{"formula": "otherwise H-saturated Ge(001)(2×1)", "case": "reaction GeH4(g) → GeH3* + H* (dissociative adsorption; GeH3 goes to the Ge atom and H to the Sn atom) at the two atoms of one dimer (bare Ge and bare Sn), 2.56 nm² cell", "xc": "HSE06-D3(BJ)//r2SCAN+rVV10", "remark": "r2SCAN+rVV10 missed its lab check on barriers", "activation energy from the adsorbed state [eV]": 1.14, "saddle-point energy relative to the separated reactants [eV]": 0.65, "overall energy barrier (largest rise from any state to a later one) [eV]": 1.14}
{"formula": "the gas-phase reaction GeMe3(tBu) → GeMe3 + tBu", "xc": "a collision-limit estimate on ωB97M-V//PBE0-D3(BJ)", "remark": "not checked against measurements", "maximum possible log10 k∞ at 200 °C, k∞ in s⁻¹": -12.6, "maximum possible log10 k∞ at 300 °C, k∞ in s⁻¹": -6.8, "maximum possible log10 k∞ at 400 °C, k∞ in s⁻¹": -2.8}
{"formula": "single Ni adatom on monolayer WSe2", "xc": "r2SCAN+rVV10", "remark": "this method missed its lab check on metal adatoms", "adatom adsorption energy, E_ads = E(slab+atom) − E(slab) − E(atom) [eV]": -2.591}
{"formula": "free-standing (110) film of 14 cation layers cut from zinc blende (F-43m) ZnO", "case": "indexed on a 4.5 × 4.5 × 4.5 Å cell, bare", "xc": "r2SCAN+rVV10", "remark": "the same calculation in HSE06 missed its lab check; the k-mesh can miss a band edge", "E_vac − E_VBM(bulk) averaged over both surfaces [eV]": 6.18}
{"formula": "amorphous mixed oxide of indium, gallium and zinc in the atomic proportions 2:2:1", "case": "In atom (with a share of the trapped electrons; neighbours O at 2.12, 2.16, 2.23, 2.29 and 2.41 Å; nearest metal In at 2.87 Å; 3.69 Å from the defect) at interstitial H (charge -1; as a hydroxyl; nearest metals Ga at 2.6 Å, In at 2.6 Å, Ga at 2.6 Å, In at 2.7 Å and Ga at 3.1 Å)", "xc": "LAK on r2SCAN geometries", "remark": "such values missed their lab check, which had only other elements; a learned potential made the glass; it may ionize in a larger cell; metals trap two of the electrons, and in HSE06 such forms are almost never as stable as charge +1; the sign means little, as η is near 1", "C_Q(¹¹⁵In) [MHz]": 203, "EFG tensor asymmetry": 0.87}
{"formula": "c-Si", "case": "(Cr_i–Al_Si) defect complex, charge +1, spin 2, about Cs symmetry, nucleus: Si with 4 Si at 2.33 to 2.36 Å, 4.88 Å from the atom with the most spin", "xc": "HSE06", "remark": "the isotropic part lacks core polarization", "²⁹Si principal hyperfine coupling constant (smallest in magnitude) [MHz]": -5.48, "²⁹Si A-tensor principal component of second-largest magnitude [MHz]": -5.51, "largest-magnitude principal value of the ²⁹Si hyperfine tensor [MHz]": -7.38}
{"formula": "surface decomposition of CH3NH2* to CH3NH* + H* on the Si termination of NbSi2(10-12)", "xc": "harmonic transition-state theory on r2SCAN+rVV10//rev-vdW-DF2", "remark": "the same calculation in rev-vdW-DF2 missed its lab check on barriers; the surface itself rearranges", "log₁₀ of the forward rate constant kf (s⁻¹) at 200 °C": 3.3, "log₁₀ of the forward rate constant kf (s⁻¹) at 300 °C": 5.1, "log₁₀ of the forward rate constant kf (s⁻¹) at 400 °C": 6.3}
{"formula": "Si0.5Ge0.5(100)-(2×1), with one Cl on each dimer atom", "case": "reaction Cl* + SiH3Me → H* + SiH2MeCl (SiH3Me = methylsilane), 1.22 nm² cell", "xc": "ωB97M-V//r2SCAN+rVV10", "remark": "r2SCAN+rVV10 missed its lab check on barriers; one random arrangement of the alloy", "activation barrier from the adsorbed state [eV]": 1.23, "ETS − E(separated reactants) [eV]": 1.01}
{"formula": "α-Al2O3", "sg": "R-3c", "case": "Br on O's site, net spin 1 μB at charge 0 and 0 μB at charge -1", "xc": "DD-r2SCAN + one-dimensional multiphonon theory with HSE06 coupling", "remark": "one charge is never the lowest (negative U); near or past the s-wave limit, so it only shows fast capture; such values missed their lab check badly, and real capture can be far faster", "σn(T = 300 K) for direct multiphonon capture of an electron at a defect of charge 0 [cm²]": 2.6e-13}
{"formula": "gas-phase dissociation WEtF5⁻ → WF5 + C2H5⁻", "xc": "ωB97M-V//ωB97X-D3(BJ)", "remark": "not checked against measurements", "ΔE of dissociation at 0 K [eV]": 4.99}
{"formula": "the aqueous conversion of [Cu(C6H5O7)(H2O)]²⁻ (roughly tetrahedral, singlet, ligand bound by 1 alcohol OH and 2 carboxyl O, protonated at coordinated alcohol O) to [Cu(C6H5O7)(H2O)2]²⁻ (tetrahedral, singlet, ligand bound by 1 alcohol OH and 1 carboxyl O, protonated at coordinated alcohol O)", "case": "balanced by liquid water; ligand, in any protonation state: citrate", "xc": "LC-ωPBE-D3(BJ)/SMD//B3LYP-D4 with no outer waters", "remark": "not checked against measurements", "standard ΔG at 25 °C [kJ mol⁻¹]": 12.5}
{"formula": "cuprite (Cu2O)", "case": "Ta_Cu defect, with the pure elements as reservoirs", "xc": "r2SCAN with HSE06 band edges", "remark": "not checked against measurements", "energy of defect formation with the Fermi level at the gap centre [eV]": 0.53, "defect charge state q (EF at midgap) [e]": 0.00}
{"formula": "monoclinic HfO2", "sg": "P21/c", "case": "interstitial Au, net spin 0 μB at charge +1 and 1 μB at charge 0", "xc": "HISS", "remark": "one charge is never the lowest (negative U); the host also self-traps holes; such barriers missed their lab check, and real ones can be far lower", "Eb (Marcus), hole capture, q = 0 [eV]": 2.47}
{"formula": "amorphous In-Ga-Zn oxide (In:Ga:Zn = 3:1:1)", "case": "O atom (bonded to 1 In, 1 Ga and 2 Zn; 2.85 Å from the defect) at interstitial H (charge +1; as a hydroxyl; nearest metals Ga at 2.4 Å, Zn at 2.7 Å, Zn at 2.8 Å, Zn at 2.9 Å and Ga at 3.0 Å)", "xc": "HSE06 on r2SCAN geometries", "remark": "such values missed their lab check; a learned potential made the glass", "¹⁷O NMR quadrupolar coupling parameter C_Q [MHz]": 3.09}
{"formula": "CoSi2", "sg": "Fm-3m", "case": "Ti diffusion via vacancies, on Co's site, paired with a vacancy of Co", "xc": "RPBE on r2SCAN geometries", "remark": "not checked against measurements; an upper bound; activation energies built on it missed their lab check", "3D migration barrier [eV]": 2.33, "peak energy of the highest impurity–vacancy exchange step, measured from the most strongly bound impurity–vacancy pair [eV]": 1.63}
{"formula": "Ru", "sg": "P6_3/mmc", "case": "complex formed by two interstitial nitrogen atoms, 96-site supercell, 2.59 Å apart, sharing 2 host neighbours, each N beside 6 Ru", "xc": "r²SCAN", "remark": "not checked against measurements", "E_bind (> 0 attractive, < 0 repulsive) [eV]": -0.301}
{"formula": "amorphous mixed oxide of indium, gallium and zinc in the atomic proportions 5:1:6", "case": "O atom (bonded to 1 In and 2 Zn; 2.81 Å from the defect) at an O vacancy holding two H (charge +2; as one H on metal and a hydroxyl; the missing O was bonded to 3 In; nearest metals In at 2.0 Å, In at 2.3 Å, In at 2.6 Å, In at 2.9 Å and In at 3.3 Å)", "xc": "r²SCAN", "remark": "not checked against measurements; a learned potential made the glass; without the cell's charged background, about 0.2 eV higher per unit of positive charge; with the core hole its sign may differ", "initial-state O 1s core-level binding energy shift relative to the O average in the defect-free film [eV]": -0.32, "defect-induced initial-state shift in the O 1s binding energy of the same atom [eV]": 0.07}
{"formula": "amorphous Si3N4 with 4.3 NH2 and 4.3 NH per nm²", "case": "reaction NH2* + MeSO3H → O3SMe* + NH3 (MeSO3H = methanesulfonic acid), 1.16 nm² cell, gas at 10 Pa", "xc": "transition-state theory on rev-vdW-DF2//r2SCAN+rVV10", "remark": "this method missed its lab check on sticking probabilities; its edge-sharing tetrahedra may be unusually reactive; one patch of a glass that a learned potential made; the slab has a lower form", "log10 of net reaction events per site per second at 150 °C, disregarding competing reactions": 3.7, "log10 of net reaction events per site per second at 250 °C, disregarding competing reactions": 2.9, "log10 of net reaction events per site per second at 350 °C, disregarding competing reactions": 2.2, "log10 of net reaction events per site per second at 450 °C, disregarding competing reactions": 1.8}
{"formula": "amorphous GaZnO_x (Ga/Zn = 5/1)", "case": "O atom (bonded to 3 Ga; 3.00 Å from the defect) at an O vacancy holding one H (charge +1; as H on metal; the missing O was bonded to 3 Ga; nearest metals Ga at 2.0 Å, Ga at 2.4 Å, Ga at 2.5 Å, Ga at 3.1 Å and Zn at 3.5 Å)", "xc": "HSE06 on r2SCAN geometries", "remark": "such values missed their lab check; a learned potential made the glass", "¹⁷O NMR quadrupolar coupling parameter C_Q [MHz]": 6.05}
{"formula": "aqueous conversion of [SrCl(H2O)7]⁺ (square antiprismatic, singlet) to [SrCl(H2O)6]⁺ (pentagonal bipyramidal, singlet)", "case": "balanced by liquid water", "xc": "LC-ωPBE-D3(BJ)/SMD//B3LYP-D4 with no outer waters", "remark": "not checked against measurements", "standard ΔG at 25 °C [kJ mol⁻¹]": -4.1}
{"formula": "gas-phase dissociative electron attachment e⁻ + ZnMe(CH2tBu) → Zn(CH2tBu) + CH3⁻", "xc": "PBE0-D3(BJ)//ωB97X-D3(BJ)", "remark": "not checked against measurements", "0 K thermochemical threshold energy [eV]": 3.07}
{"formula": "polar orthorhombic (Pca21) Hf0.5Zr0.5O2 with Fe on 12.5% of the cation sites and compensating vacancies on 3.12% of the O sites", "case": "stress-free, one quasi-random Hf14Zr14Fe4O62 cell, uniform polarization reversal with the polar and spacer layers swapping roles", "xc": "r²SCAN", "remark": "not checked against measurements; an electronic state is unsure", "polarisation switching barrier [meV per formula unit]": 70.2, "energy of the switched state referenced to the as-built state, dopants staying on the same sites [meV per formula unit]": 44.9, "spontaneous polarisation along c, taken as half the switched charge [μC/cm²]": 42.1}
{"formula": "the reaction SiCl3OC(CH3)(CHC(CH3)(O))* → SiCl2OC(CH3)(CHC(CH3)(O))* + Cl* on Si-terminated PtSi(011) (axes b < a < c)", "xc": "RPBE//rev-vdW-DF2", "remark": "a lower, chelated state may have been missed", "barrier height from the adsorbed reactant to the transition state [eV]": 1.18}
{"formula": "exchange equilibrium [HfF5(OH)]^2- + HF <=> [HfF6]^2- + H2O in aqueous medium", "xc": "ωB97M-V/C-PCM//B3LYP-D4 with no outer waters", "remark": "not checked against measurements, and ωB97M-V/SMD's mean absolute error on binding constants is 8.1 log units", "log_10 K (25 °C)": 11.9}